According to r²SCAN+rVV10, HgZn2Be7Te10 (C2) has a lattice thermal conductivity in its best direction at 300 K by the Boltzmann equation in r2SCAN of 7.35 W/(m K).

At the r²SCAN+rVV10 level, BiGeTe3 (R-3) (temperature: 300) shows a lattice thermal conductivity in its best direction at 300 K by the Boltzmann equation in r2SCAN of 2.36 W/(m K), a mean lattice thermal conductivity with one isotope of each element at 300 K by the Boltzmann equation in r2SCAN of 1.84 W/(m K), a share of the heat-carrying phonons' scattering that is by four-phonon collisions at 300 K by the Boltzmann equation in r2SCAN of 8.2 %, a free path beyond which half of the heat is carried at 300 K by the Boltzmann equation in r2SCAN of 37.8 nm, a lattice thermal conductivity along a at 300 K by the Boltzmann equation in r2SCAN of 2.36 W/(m K) and a lattice thermal conductivity along b at 300 K by the Boltzmann equation in r2SCAN of 2.36 W/(m K).

At the r2SCAN level, As₄O₉Pb₃ (R3m) (temperature: 300) shows a lattice thermal conductivity in its best direction at 300 K by the Boltzmann equation in r2SCAN of 1.32 W/(m K), a mean lattice thermal conductivity with one isotope of each element at 300 K by the Boltzmann equation in r2SCAN of 1.25 W/(m K), a share of the heat-carrying phonons' scattering that is by four-phonon collisions at 300 K by the Boltzmann equation in r2SCAN of 13.0 %, a free path beyond which half of the heat is carried at 300 K by the Boltzmann equation in r2SCAN of 23.5 nm, a lattice thermal conductivity along a at 300 K by the Boltzmann equation in r2SCAN of 1.32 W/(m K) and a lattice thermal conductivity along b at 300 K by the Boltzmann equation in r2SCAN of 1.32 W/(m K).

At the r2SCAN level, SiTe₂ (I4̄2d) (temperature: 300) shows a lattice thermal conductivity in its best direction at 300 K by the Boltzmann equation in r2SCAN of 3.62 W/(m K), a mean lattice thermal conductivity with one isotope of each element at 300 K by the Boltzmann equation in r2SCAN of 3.38 W/(m K), a share of the heat-carrying phonons' scattering that is by four-phonon collisions at 300 K by the Boltzmann equation in r2SCAN of 10.0 %, a free path beyond which half of the heat is carried at 300 K by the Boltzmann equation in r2SCAN of 31.7 nm, a lattice thermal conductivity along a at 300 K by the Boltzmann equation in r2SCAN of 3.09 W/(m K) and a lattice thermal conductivity along b at 300 K by the Boltzmann equation in r2SCAN of 3.09 W/(m K).

According to r2SCAN, AgGaSnSiP4 (Pc) (temperature: 300, grain: 50) has a lattice thermal conductivity in its best direction at 300 K by the Boltzmann equation in r2SCAN of 13.13 W/(m K), a mean lattice thermal conductivity with one isotope of each element at 300 K by the Boltzmann equation in r2SCAN of 12.57 W/(m K), a share of the heat-carrying phonons' scattering that is by four-phonon collisions at 300 K by the Boltzmann equation in r2SCAN of 10.4 %, a free path beyond which half of the heat is carried at 300 K by the Boltzmann equation in r2SCAN of 500.8 nm, a lattice thermal conductivity along a at 300 K by the Boltzmann equation in r2SCAN of 13.12 W/(m K) and a lattice thermal conductivity along b at 300 K by the Boltzmann equation in r2SCAN of 11.79 W/(m K).

At the r2SCAN level, Co₃Ge₃RhSn₃Te₆ (R3̄) shows a lattice thermal conductivity in its best direction at 300 K by the Boltzmann equation in r2SCAN of 3.39 W/(m K).

At the r2SCAN level, orthorhombic O₅TiY₂ (temperature: 300) shows a lattice thermal conductivity in its best direction at 300 K by the Boltzmann equation in r2SCAN of 10.45 W/(m K), a mean lattice thermal conductivity with one isotope of each element at 300 K by the Boltzmann equation in r2SCAN of 7.74 W/(m K), a share of the heat-carrying phonons' scattering that is by four-phonon collisions at 300 K by the Boltzmann equation in r2SCAN of 2.9 %, a free path beyond which half of the heat is carried at 300 K by the Boltzmann equation in r2SCAN of 55.3 nm, a lattice thermal conductivity along a at 300 K by the Boltzmann equation in r2SCAN of 6.25 W/(m K) and a lattice thermal conductivity along b at 300 K by the Boltzmann equation in r2SCAN of 10.45 W/(m K).

According to r2SCAN, ordered W₀.₅Mo₀.₅N₂ (P6̄m2) (temperature: 300) has a lattice thermal conductivity in its best direction at 300 K by the Boltzmann equation in r2SCAN of 148.32 W/(m K), a mean lattice thermal conductivity with one isotope of each element at 300 K by the Boltzmann equation in r2SCAN of 172.34 W/(m K), a share of the heat-carrying phonons' scattering that is by four-phonon collisions at 300 K by the Boltzmann equation in r2SCAN of 1.0 %, a free path beyond which half of the heat is carried at 300 K by the Boltzmann equation in r2SCAN of 206.5 nm, a lattice thermal conductivity along a at 300 K by the Boltzmann equation in r2SCAN of 148.32 W/(m K) and a lattice thermal conductivity along b at 300 K by the Boltzmann equation in r2SCAN of 148.32 W/(m K).

At the r2SCAN level, BeGeLa₂O₆ (C2) (temperature: 300) shows a lattice thermal conductivity in its best direction at 300 K by the Boltzmann equation in r2SCAN of 15.92 W/(m K), a mean lattice thermal conductivity with one isotope of each element at 300 K by the Boltzmann equation in r2SCAN of 12.20 W/(m K), a share of the heat-carrying phonons' scattering that is by four-phonon collisions at 300 K by the Boltzmann equation in r2SCAN of 3.7 %, a free path beyond which half of the heat is carried at 300 K by the Boltzmann equation in r2SCAN of 23.8 nm, a lattice thermal conductivity along a at 300 K by the Boltzmann equation in r2SCAN of 5.00 W/(m K) and a lattice thermal conductivity along b at 300 K by the Boltzmann equation in r2SCAN of 15.39 W/(m K).

At the r2SCAN level, KMoF4 (P21/c) (temperature: 300) (remark: without scattering by spins) shows a lattice thermal conductivity in its best direction at 300 K by the Boltzmann equation in r2SCAN of 0.98 W/(m K), a mean lattice thermal conductivity with one isotope of each element at 300 K by the Boltzmann equation in r2SCAN of 0.85 W/(m K), a lattice thermal conductivity along a at 300 K by the Boltzmann equation in r2SCAN of 0.77 W/(m K), a lattice thermal conductivity along b at 300 K by the Boltzmann equation in r2SCAN of 0.87 W/(m K) and a lattice thermal conductivity along c at 300 K by the Boltzmann equation in r2SCAN of 0.85 W/(m K).

At the r²SCAN+rVV10 level, AgAlHg₂Te₄ (I4̄2m) (temperature: 300) shows a lattice thermal conductivity in its best direction at 300 K by the Boltzmann equation in r2SCAN of 0.62 W/(m K), a mean lattice thermal conductivity with one isotope of each element at 300 K by the Boltzmann equation in r2SCAN of 0.56 W/(m K), a share of the heat-carrying phonons' scattering that is by four-phonon collisions at 300 K by the Boltzmann equation in r2SCAN of 39.1 %, a free path beyond which half of the heat is carried at 300 K by the Boltzmann equation in r2SCAN of 15.7 nm, a lattice thermal conductivity along a at 300 K by the Boltzmann equation in r2SCAN of 0.62 W/(m K) and a lattice thermal conductivity along b at 300 K by the Boltzmann equation in r2SCAN of 0.62 W/(m K).

According to r2SCAN, CdMg₁₁O₁₂ (P3̄m1) (temperature: 300) has a lattice thermal conductivity in its best direction at 300 K by the Boltzmann equation in r2SCAN of 22.47 W/(m K), a mean lattice thermal conductivity with one isotope of each element at 300 K by the Boltzmann equation in r2SCAN of 19.83 W/(m K), a share of the heat-carrying phonons' scattering that is by four-phonon collisions at 300 K by the Boltzmann equation in r2SCAN of 9.0 %, a free path beyond which half of the heat is carried at 300 K by the Boltzmann equation in r2SCAN of 14.4 nm, a lattice thermal conductivity along a at 300 K by the Boltzmann equation in r2SCAN of 22.47 W/(m K) and a lattice thermal conductivity along b at 300 K by the Boltzmann equation in r2SCAN of 22.47 W/(m K).

According to r2SCAN, O₆RbTe₂ (R3̄m) (temperature: 300) has a lattice thermal conductivity in its best direction at 300 K by the Boltzmann equation in r2SCAN of 1.35 W/(m K), a mean lattice thermal conductivity with one isotope of each element at 300 K by the Boltzmann equation in r2SCAN of 1.32 W/(m K), a share of the heat-carrying phonons' scattering that is by four-phonon collisions at 300 K by the Boltzmann equation in r2SCAN of 22.1 %, a free path beyond which half of the heat is carried at 300 K by the Boltzmann equation in r2SCAN of 1.7 nm, a lattice thermal conductivity along b at 300 K by the Boltzmann equation in r2SCAN of 1.35 W/(m K) and a lattice thermal conductivity along c at 300 K by the Boltzmann equation in r2SCAN of 1.26 W/(m K).

At the r2SCAN level, B₆CrLi₂MgP₁₂Re₂ (Cm) (temperature: 300) shows a lattice thermal conductivity in its best direction at 300 K by the Boltzmann equation in r2SCAN of 16.73 W/(m K), a mean lattice thermal conductivity with one isotope of each element at 300 K by the Boltzmann equation in r2SCAN of 12.07 W/(m K), a share of the heat-carrying phonons' scattering that is by four-phonon collisions at 300 K by the Boltzmann equation in r2SCAN of 7.5 %, a free path beyond which half of the heat is carried at 300 K by the Boltzmann equation in r2SCAN of 60.2 nm, a lattice thermal conductivity along a at 300 K by the Boltzmann equation in r2SCAN of 16.73 W/(m K) and a lattice thermal conductivity along b at 300 K by the Boltzmann equation in r2SCAN of 15.86 W/(m K).

According to r2SCAN, Li₂MgSbScSn (R3m) (temperature: 300, grain: 50) has a lattice thermal conductivity in its best direction at 300 K by the Boltzmann equation in r2SCAN of 11.36 W/(m K), a mean lattice thermal conductivity with one isotope of each element at 300 K by the Boltzmann equation in r2SCAN of 11.16 W/(m K), a share of the heat-carrying phonons' scattering that is by four-phonon collisions at 300 K by the Boltzmann equation in r2SCAN of 13.3 %, a free path beyond which half of the heat is carried at 300 K by the Boltzmann equation in r2SCAN of 152.9 nm, a lattice thermal conductivity along a at 300 K by the Boltzmann equation in r2SCAN of 11.36 W/(m K) and a lattice thermal conductivity along b at 300 K by the Boltzmann equation in r2SCAN of 11.36 W/(m K).

According to r2SCAN, Cu3TaTe4 (P-43m) (temperature: 300) has a lattice thermal conductivity in its best direction at 300 K by the Boltzmann equation in r2SCAN of 4.43 W/(m K), a mean lattice thermal conductivity with one isotope of each element at 300 K by the Boltzmann equation in r2SCAN of 4.49 W/(m K), a share of the heat-carrying phonons' scattering that is by four-phonon collisions at 300 K by the Boltzmann equation in r2SCAN of 8.1 %, a free path beyond which half of the heat is carried at 300 K by the Boltzmann equation in r2SCAN of 70.4 nm, a lattice thermal conductivity along a at 300 K by the Boltzmann equation in r2SCAN of 4.43 W/(m K) and a lattice thermal conductivity along b at 300 K by the Boltzmann equation in r2SCAN of 4.43 W/(m K).

At the r²SCAN+rVV10 level, MgGa2Si2As4 (C2/m) (temperature: 300) shows a lattice thermal conductivity in its best direction at 300 K by the Boltzmann equation in r2SCAN of 7.14 W/(m K), a mean lattice thermal conductivity with one isotope of each element at 300 K by the Boltzmann equation in r2SCAN of 5.69 W/(m K), a share of the heat-carrying phonons' scattering that is by four-phonon collisions at 300 K by the Boltzmann equation in r2SCAN of 8.8 %, a free path beyond which half of the heat is carried at 300 K by the Boltzmann equation in r2SCAN of 34.5 nm, a lattice thermal conductivity along a at 300 K by the Boltzmann equation in r2SCAN of 2.92 W/(m K) and a lattice thermal conductivity along b at 300 K by the Boltzmann equation in r2SCAN of 7.14 W/(m K).

In experiments on BP (F-43m), the thermal conductivity is 4.6 W/(cm K) (zincblende). According to r2SCAN, zinc-blende BP (F-43m) (temperature: 300) has a lattice thermal conductivity in its best direction at 300 K by the Boltzmann equation in r2SCAN of 469.38 W/(m K), a mean lattice thermal conductivity with one isotope of each element at 300 K by the Boltzmann equation in r2SCAN of 522.78 W/(m K), a share of the heat-carrying phonons' scattering that is by four-phonon collisions at 300 K by the Boltzmann equation in r2SCAN of 2.0 %, a free path beyond which half of the heat is carried at 300 K by the Boltzmann equation in r2SCAN of 633.1 nm, a lattice thermal conductivity along a at 300 K by the Boltzmann equation in r2SCAN of 469.38 W/(m K) and a lattice thermal conductivity along b at 300 K by the Boltzmann equation in r2SCAN of 469.38 W/(m K).

At the r²SCAN+rVV10 level, Ag₂GaRb₃S₄ (P2₁/c) shows a lattice thermal conductivity in its best direction at 300 K by the Boltzmann equation in r2SCAN of 0.49 W/(m K).

At the r2SCAN level, Mg₂O₈W₃ (Cm) shows a lattice thermal conductivity in its best direction at 300 K by the Boltzmann equation in r2SCAN of 19.37 W/(m K).

According to r2SCAN, KLaO₁₂Sn₂Te₂ (P312) (temperature: 300) has a lattice thermal conductivity in its best direction at 300 K by the Boltzmann equation in r2SCAN of 5.53 W/(m K), a mean lattice thermal conductivity with one isotope of each element at 300 K by the Boltzmann equation in r2SCAN of 4.03 W/(m K), a share of the heat-carrying phonons' scattering that is by four-phonon collisions at 300 K by the Boltzmann equation in r2SCAN of 5.3 %, a free path beyond which half of the heat is carried at 300 K by the Boltzmann equation in r2SCAN of 22.4 nm, a lattice thermal conductivity along a at 300 K by the Boltzmann equation in r2SCAN of 5.53 W/(m K) and a lattice thermal conductivity along b at 300 K by the Boltzmann equation in r2SCAN of 5.53 W/(m K).

At the r2SCAN level, BeGaBO4 (R3) (temperature: 300) shows a lattice thermal conductivity in its best direction at 300 K by the Boltzmann equation in r2SCAN of 28.71 W/(m K), a mean lattice thermal conductivity with one isotope of each element at 300 K by the Boltzmann equation in r2SCAN of 22.25 W/(m K), a share of the heat-carrying phonons' scattering that is by four-phonon collisions at 300 K by the Boltzmann equation in r2SCAN of 2.6 %, a free path beyond which half of the heat is carried at 300 K by the Boltzmann equation in r2SCAN of 208.3 nm, a lattice thermal conductivity along a at 300 K by the Boltzmann equation in r2SCAN of 18.61 W/(m K) and a lattice thermal conductivity along b at 300 K by the Boltzmann equation in r2SCAN of 18.61 W/(m K).

According to r2SCAN, AgIn₂La₃S₈ (I4̄2d) (temperature: 300) has a lattice thermal conductivity in its best direction at 300 K by the Boltzmann equation in r2SCAN of 0.60 W/(m K), a mean lattice thermal conductivity with one isotope of each element at 300 K by the Boltzmann equation in r2SCAN of 0.58 W/(m K), a share of the heat-carrying phonons' scattering that is by four-phonon collisions at 300 K by the Boltzmann equation in r2SCAN of 16.3 %, a free path beyond which half of the heat is carried at 300 K by the Boltzmann equation in r2SCAN of 12.2 nm, a lattice thermal conductivity along a at 300 K by the Boltzmann equation in r2SCAN of 0.56 W/(m K) and a lattice thermal conductivity along b at 300 K by the Boltzmann equation in r2SCAN of 0.56 W/(m K).

According to r²SCAN+rVV10, Bi₂SnTe₄ (R3̄m) (temperature: 300) has a lattice thermal conductivity in its best direction at 300 K by the Boltzmann equation in r2SCAN of 1.68 W/(m K), a mean lattice thermal conductivity with one isotope of each element at 300 K by the Boltzmann equation in r2SCAN of 1.32 W/(m K), a share of the heat-carrying phonons' scattering that is by four-phonon collisions at 300 K by the Boltzmann equation in r2SCAN of 9.0 %, a free path beyond which half of the heat is carried at 300 K by the Boltzmann equation in r2SCAN of 26.1 nm, a lattice thermal conductivity along a at 300 K by the Boltzmann equation in r2SCAN of 1.68 W/(m K) and a lattice thermal conductivity along b at 300 K by the Boltzmann equation in r2SCAN of 1.68 W/(m K).

According to r2SCAN, SnTe (P63mc) (temperature: 300) has a lattice thermal conductivity in its best direction at 300 K by the Boltzmann equation in r2SCAN of 1.14 W/(m K), a mean lattice thermal conductivity with one isotope of each element at 300 K by the Boltzmann equation in r2SCAN of 1.00 W/(m K), a share of the heat-carrying phonons' scattering that is by four-phonon collisions at 300 K by the Boltzmann equation in r2SCAN of 15.5 % and a free path beyond which half of the heat is carried at 300 K by the Boltzmann equation in r2SCAN of 7.5 nm.

According to r²SCAN+rVV10, Be₆PdPtTe₈ (Pmm2) (temperature: 300) has a lattice thermal conductivity in its best direction at 300 K by the Boltzmann equation in r2SCAN of 25.61 W/(m K), a mean lattice thermal conductivity with one isotope of each element at 300 K by the Boltzmann equation in r2SCAN of 22.24 W/(m K), a share of the heat-carrying phonons' scattering that is by four-phonon collisions at 300 K by the Boltzmann equation in r2SCAN of 7.9 %, a free path beyond which half of the heat is carried at 300 K by the Boltzmann equation in r2SCAN of 81.1 nm, a lattice thermal conductivity along a at 300 K by the Boltzmann equation in r2SCAN of 25.61 W/(m K) and a lattice thermal conductivity along b at 300 K by the Boltzmann equation in r2SCAN of 24.57 W/(m K).

At the r2SCAN level, Sc2Pt2BiSb (P-4m2) (temperature: 300, grain: 50) shows a lattice thermal conductivity in its best direction at 300 K by the Boltzmann equation in r2SCAN of 10.49 W/(m K), a mean lattice thermal conductivity with one isotope of each element at 300 K by the Boltzmann equation in r2SCAN of 10.22 W/(m K), a share of the heat-carrying phonons' scattering that is by four-phonon collisions at 300 K by the Boltzmann equation in r2SCAN of 5.3 %, a free path beyond which half of the heat is carried at 300 K by the Boltzmann equation in r2SCAN of 91.5 nm, a lattice thermal conductivity along a at 300 K by the Boltzmann equation in r2SCAN of 10.49 W/(m K) and a lattice thermal conductivity along b at 300 K by the Boltzmann equation in r2SCAN of 10.49 W/(m K).

At the r2SCAN level, AlCuHgTe₃ (P222₁) (temperature: 300) shows a lattice thermal conductivity in its best direction at 300 K by the Boltzmann equation in r2SCAN of 0.88 W/(m K), a mean lattice thermal conductivity with one isotope of each element at 300 K by the Boltzmann equation in r2SCAN of 0.68 W/(m K), a share of the heat-carrying phonons' scattering that is by four-phonon collisions in r2SCAN at 300 K of 32 %, a free path beyond which half of the heat is carried at 300 K by the Boltzmann equation in r2SCAN of 6.8 nm, a lattice thermal conductivity along a at 300 K by the Boltzmann equation in r2SCAN of 0.26 W/(m K) and a lattice thermal conductivity along b at 300 K by the Boltzmann equation in r2SCAN of 0.88 W/(m K).

According to r2SCAN, Cs₂CuNbTe₄ (C2) has a lattice thermal conductivity in its best direction at 300 K by the Boltzmann equation in r2SCAN of 0.88 W/(m K).

According to r2SCAN, BaN₂Zn₂ (I4₁/amd) (temperature: 300) has a lattice thermal conductivity in its best direction at 300 K by the Boltzmann equation in r2SCAN of 4.73 W/(m K), a mean lattice thermal conductivity with one isotope of each element at 300 K by the Boltzmann equation in r2SCAN of 3.99 W/(m K), a share of the heat-carrying phonons' scattering that is by four-phonon collisions at 300 K by the Boltzmann equation in r2SCAN of 14.3 %, a free path beyond which half of the heat is carried at 300 K by the Boltzmann equation in r2SCAN of 13.6 nm, a lattice thermal conductivity along a at 300 K by the Boltzmann equation in r2SCAN of 4.73 W/(m K) and a lattice thermal conductivity along b at 300 K by the Boltzmann equation in r2SCAN of 4.73 W/(m K).

At the r²SCAN+rVV10 level, ordered Mg₀.₅Cd₀.₅Sb₂ (F222) (temperature: 300) shows a lattice thermal conductivity in its best direction at 300 K by the Boltzmann equation in r2SCAN of 2.93 W/(m K), a mean lattice thermal conductivity with one isotope of each element at 300 K by the Boltzmann equation in r2SCAN of 2.40 W/(m K), a share of the heat-carrying phonons' scattering that is by four-phonon collisions at 300 K by the Boltzmann equation in r2SCAN of 13.7 %, a free path beyond which half of the heat is carried at 300 K by the Boltzmann equation in r2SCAN of 50.0 nm, a lattice thermal conductivity along a at 300 K by the Boltzmann equation in r2SCAN of 1.68 W/(m K) and a lattice thermal conductivity along b at 300 K by the Boltzmann equation in r2SCAN of 2.52 W/(m K).

According to r²SCAN+rVV10, Ge2As3P (Pmm2) (temperature: 300) has a lattice thermal conductivity in its best direction at 300 K by the Boltzmann equation in r2SCAN of 13.97 W/(m K), a mean lattice thermal conductivity with one isotope of each element at 300 K by the Boltzmann equation in r2SCAN of 9.41 W/(m K), a share of the heat-carrying phonons' scattering that is by four-phonon collisions at 300 K by the Boltzmann equation in r2SCAN of 10.2 %, a free path beyond which half of the heat is carried at 300 K by the Boltzmann equation in r2SCAN of 228.9 nm, a lattice thermal conductivity along a at 300 K by the Boltzmann equation in r2SCAN of 10.48 W/(m K) and a lattice thermal conductivity along b at 300 K by the Boltzmann equation in r2SCAN of 13.97 W/(m K).